Simulation summary

## H-containing amorphous SiOCN (11 at.% H, simulated as Si₄₀O₄₀N₁₈C₁₀H₁₄), reaction Si-O + H2S → Si-SH + H-O of one molecule with one Si-O bond, at a representative 1.61 Å Si–O bond, attacked Si coordinated by 2 O, 1 N and 1 C, leaving O by 2 Si, Si–O–Si angle 152°
r²SCAN+rVV10 results
remark: this method missed its lab check on reaction energies; the glass is a bond-switching model; the attacked bond doesn't fully break
E(product) − E(empty glass) − E(free molecule): 1.94 eV

## surface dissociation step O₂(ad) → 2 O(ad) on iridium(111) with a pre-existing chlorine coverage of 7.8 atoms per nm², slab cell with a surface area of 1.03 nm²
optB88-vdW//rev-vdW-DF2 results
remark: not checked against measurements; the layer rearranges into a higher form than its reference, and a lower one may exist; the search may have missed a lower arrangement of the layer
reaction energy with each species adsorbed separately: -1.15 eV

## Si0.5Ge0.5(100), with OH on each dimer's Si and H on its Ge, on alternate sides of the row, etch step (*GeH)(*Si)2Si(OH) + HBr(g) → (*GeH)(*Si)SiBr(OH) + *SiH (HBr breaking the Si-Si back bond), at a site where one Si atom starts bonded to O at 1.66, Si at 2.35, Si at 2.37, Ge at 2.47 Å, 1.22 nm² cell
rev-vdW-DF2//r²SCAN+rVV10 results
remark: not checked against measurements; one random arrangement of the alloy; other bonds change too
energy of the product relative to the separated reactants: -0.51 eV

## the reaction CH2CH* → C2H2* + H* on Al/Rh-terminated RhAl(110) precovered with 15.8 Al per nm², 1.01 nm² cell
optB88-vdW//rev-vdW-DF2 results
remark: not checked against measurements; the surface itself rearranges
reaction energy with each species adsorbed separately: 0.17 eV

## the reaction Cu(iPr-amd)* → Cu* + iPr-amd* on Al/Cu-terminated θ-CuAl2(101), iPr-amd: N,N'-diisopropylacetamidinate
r²SCAN+rVV10//rev-vdW-DF2 results
remark: this method puts whole depositions too far uphill
reaction energy with each species adsorbed separately: 0.11 eV

## bare m-ZrO₂(001), etch step Cl2(g) → Cl (on 1 O and 2 Zr) + Cl (on 1 Zr) (Cl2 breaking its Cl-Cl bond), A_cell = 1.07 nm²
r²SCAN+rVV10 results
remark: not checked against measurements; the molecule's bond ends only stretched, and its full parting wasn't followed; the surface is metastable, as it has a lower form
energy change on forming the product from the separated reactants: -1.09 eV

## zinc-blende ZnS(110), with one H2S for each top Zn, a third of them split into SH and H, etch step *Zn + *SH + HF(g) + H2O(g) → *Zn-F + H2O(g) + H2S(g) (HF turning SH into H2S, with H2O as the proton's relay), 1.22 nm² cell
RPBE//r²SCAN+rVV10 results
remark: not checked against measurements; the product is barely a minimum; the reference surface relaxed to a lower form
energy of the adsorbed product state with respect to the separated reactants: 0.72 eV

## reaction Al(CH2CHCH2)(N(CH3)2)2* → Al(CH2CHCH2)(N(CH3)2)* + N(CH3)2* on Al-terminated Ni2Al3(10-11)
rev-vdW-DF2 results
remark: this method puts whole depositions too far uphill
reaction energy with each species adsorbed separately: -0.62 eV

## CH₃C(CH)N(a) → CH₂C(CH)N(a) + H(a) on CoSi₂(110)-Co/Si
rev-vdW-DF2 results
remark: not checked against measurements
reaction energy with each species adsorbed separately: 0.02 eV

## the reaction Si3H8* + I* → SiH3SiH2SiH2* + HI* on Mo/Si-terminated tetragonal MoSi2(110)
rev-vdW-DF2 results
remark: not checked against measurements; an adsorbate has partly split; a bond is so stretched that an adsorbate may be little more than its pieces
reaction energy with each species adsorbed separately: 1.04 eV

## the reaction Mo(CH2CHCH2)Cp(CO)2* + O* → Mo(cyclo[CCHCHCHCH])(CH2CHCH2)(CO)2* + OH* on Mo(111)
rev-vdW-DF2 results
remark: this method puts whole depositions too far uphill
reaction energy with each species adsorbed separately: 0.54 eV

## Br elimination from adsorbed SiBr₂ to adsorbed SiBr on Si-terminated ZrSi₂(021) (lattice axes c < a < b)
RPBE//rev-vdW-DF2 results
remark: not checked against measurements
reaction energy with each species adsorbed separately: -0.91 eV

## reaction Hf(HN(CH3)2)(N(CH3)2)Cp(NH)* → Hf(N(CH3)2)Cp(NH)* + HN(CH3)2* on Hf/N-terminated HfN(100)
optB88-vdW//rev-vdW-DF2 results
remark: this method puts whole depositions too far uphill
reaction energy with each species adsorbed separately: -1.21 eV

## amorphous Si3N4 with 4.3 F and 4.3 NH per nm², etch step (*N)2SiF2 + ClF3(g) → (*N)SiF3 + *N(ClF2) (ClF3 breaking the Si-N back bond; once the site has reacted with 1 HF), at the Si that starts bonded to F at 1.58, F at 1.58, N at 1.72 and N at 1.74 Å, whose 1.72 Å bond breaks, 1.16 nm² cell
rev-vdW-DF2//r²SCAN+rVV10 results
remark: not checked against measurements; its edge-sharing tetrahedra may be unusually reactive; one patch of a glass that a learned potential made; one site of one small amorphous model; the surface is metastable, as it has a lower form
energy change on forming the product from the separated reactants: -1.99 eV

## bare TiN(100) surface, reaction WCl5 → WCl4* + Cl* (dissociative adsorption), in-plane supercell area 1.16 nm²
r²SCAN+rVV10 results
remark: not checked against measurements
E(product) − E(separated reactants): -5.90 eV

## amorphous-phase SrTiO₃, reaction Ti-O + HCl → Ti-Cl + H-O of one molecule with one Ti-O bond, averaged over 3 representative bonds
r²SCAN on r²SCAN+rVV10 geometries results
remark: the same calculation in r2SCAN+rVV10 missed its lab check on reaction energies; a learned potential made the glass; the search is unsure in glasses with a metal; at some sites the attacked bond doesn't fully break; at some sites it includes a lasting rearrangement of the glass
E(product) − E(empty glass) − E(free molecule): 0.40 eV

## the reaction SiH2Cl2* → SiH2Cl* + Cl* on Co/Si-terminated CoSi(100) precovered with 13.7 Si per nm², 1.17 nm² cell
RPBE//rev-vdW-DF2 results
remark: not checked against measurements
reaction energy with each species adsorbed separately: -1.29 eV

## LiF (100) surface, ligand transfer F* + Zn(acac)2 → acac* + ZnF(acac), which hands acac to a top Li atom (originally bonded to 5 F), 1.18 nm² slab cell
ωB97M-V//r²SCAN+rVV10 results
remark: not checked against measurements; the ligand ends on another atom
reaction energy ΔE = E(separated products) − E(separated reactants): 1.52 eV

## reaction Ru(hfac)2(CO)2* → Ru(hfac)(CO)2* + hfac* on Ru(0001), hfac: hexafluoroacetylacetonate
r²SCAN+rVV10//rev-vdW-DF2 results
remark: this method puts whole depositions too far uphill
reaction energy with each species adsorbed separately: -1.71 eV

## amorphous HfO₂ at zero adsorbate coverage, etch step SF4(g) → 2 F (each on 1 Hf) + SF2 (on 1 O), with the surface's O-Hf formed, and Hf-O and Hf-O parted (SF4 breaking its S-F bond), 1.19 nm² slab cell
r²SCAN+rVV10 results
remark: not checked against measurements; one patch of a glass that a learned potential made
energy of the product relative to the separated reactants: -3.60 eV

## SiCl₂* → SiCl* + Cl* on Si-terminated HfSi(210) (b < c < a)
optB88-vdW//rev-vdW-DF2 results
remark: not checked against measurements
reaction energy with each species adsorbed separately: -0.36 eV

## bare α-Al2O3(0001), reaction BCl3 → BCl2* + Cl* (dissociative adsorption), 1.37 nm² cell
rev-vdW-DF2//r²SCAN+rVV10 results
remark: not checked against measurements; the product has a lower form
E(product) − E(separated reactants): -2.04 eV

## amorphous-phase Al₂SiO₅, reaction Al-O + HBr → Al-Br + H-O of one molecule with one Al-O bond, minimum over the sampled bonds of this type
rev-vdW-DF2 on r²SCAN+rVV10 geometries results
remark: the same calculation in r2SCAN+rVV10 missed its lab check on reaction energies; a learned potential made the glass; the search is unsure in glasses with a metal
E(product) − E(empty glass) − E(free molecule): -0.63 eV

## amorphous-phase La₂Hf₂O₇, reaction Hf-O + HF → Hf-F + H-O of one molecule with one Hf-O bond, at one 2.3 Å bond picked as typical, with the attacked Hf bonded to 7 O, and the leaving O to 3 Hf and 2 La at angles of 80°, 93°, 99° and 159° to the bond
r²SCAN on r²SCAN+rVV10 geometries results
remark: the same calculation in r2SCAN+rVV10 missed its lab check on reaction energies; a learned potential made the glass; other bonds change too; the search is unsure in glasses with a metal; the molecule falls apart with no barrier; the attacked bond doesn't fully break
E(product) − E(empty glass) − E(free molecule): -0.01 eV

## the reaction HCHO* → CH2* + O* on Si/Ti-terminated Ti5Si3(0001)
rev-vdW-DF2 results
remark: not checked against measurements; the program warned about an electronic state; an adsorbed atom has sunk below the surface
reaction energy with each species adsorbed separately: -2.72 eV

## the reaction Sc(cyclo[CCHCHCHCH])* → Sc* + cyclo[CCHCHCHCH]* on Sc/Si-terminated ScSi(010) (axes c < a < b)
r²SCAN+rVV10//rev-vdW-DF2 results
remark: this method puts whole depositions too far uphill
reaction energy with each species adsorbed separately: 1.65 eV

## step Al(CH₃)₃F* + ZrF₃* → Al(CH₃)₂F* + Zr(CH₃)F₃* on ZrAl₃(110) (D0_23 structure, Al-terminated)
optB88-vdW//rev-vdW-DF2 results
remark: this method puts whole depositions too far uphill
reaction energy with each species adsorbed separately: -0.98 eV

## bare bixbyite In2O3(111), etch step *OH + *OH → *O + H2O(g) (H2O forming from OH and a neighbouring OH; once the site has reacted with 2 HF), 1.78 nm² cell
rev-vdW-DF2//r²SCAN+rVV10 results
remark: not checked against measurements; other bonds change too; the initial surface may have a lower form
reaction energy (to the separated products, at the best site found): 1.64 eV

## NH₂/H-terminated GaN(101̄0) (one NH₂ per surface Ga, one H per surface N), reaction N-GaMe2* + N → N-GaMe(CH2)* + NH (hydrogen abstraction by a radical; following N-H* + GaMe3 → N-GaMe2* + CH4; the grafted Ga is bonded to one N and one NH2 of the surface), A_cell = 0.99 nm²
RPBE//r²SCAN+rVV10 results
remark: not checked against measurements
reaction energy after byproduct desorption, relative to the separated reactants: 0.60 eV
pre-desorption reaction energy E_rxn (vs. separated reactants): 0.60 eV
desorption energy of the gaseous byproduct: 0.00 eV

## AlH(CH₃)₂(ad) → Al(CH₃)₂(ad) + H(ad) on Al/Sc-terminated Al₃Sc(111) precovered with N(CH₃)₂ at 4.3 × 10¹⁴ cm⁻², slab cell with a surface area of 1.16 nm²
optB88-vdW//rev-vdW-DF2 results
remark: this method puts whole depositions too far uphill
reaction energy with each species adsorbed separately: -0.04 eV

## amorphous Ta₂O₅ with a surface OH concentration of 4.7 per nm², reaction O-H* + O-Hf(NEtMe)3* → (O)2Hf(NEtMe)2* + HNEtMe (later ligand exchange; following O-H* + Hf(NEtMe)4 → O-Hf(NEtMe)3* + HNEtMe; the grafted Hf is bonded to one O and one OH of the surface), in-plane supercell area 1.27 nm²
ωB97M-V//r²SCAN+rVV10 results
remark: not checked against measurements; may be largely strain; one patch of a glass that a learned potential made
energy change of reaction, final state = separated products: -0.26 eV
reaction energy to the adsorbed products, before desorption: -1.33 eV
desorption energy E_des (gaseous product): 1.07 eV

## reaction Cu(cod)* → Cu(cyclo[CH2CH2CHCHCH2CHCHCH])* + H* on Al/Cu-terminated η2-CuAl(001) (axes b < c < a), cod: 1,5-cyclooctadiene
optB88-vdW//rev-vdW-DF2 results
remark: this method puts whole depositions too far uphill
reaction energy with each species adsorbed separately: 0.30 eV